Calculated properties

compound	space group	theory	volume per atom [Å3/atom]
trigonal Al<sub>2</sub>Ga<sub>3</sub>InSb<sub>6</sub>	#156	MACE-MPA-0 (machine-learned potential)	31